Calculations on rutile OsO₂ (+3.6% shear strain between [110] and [001]) with GGA-PBEsol yield an electron-phonon coupling constant λ of 0.697 and an electron MFP at 300 K of 6.145 nm.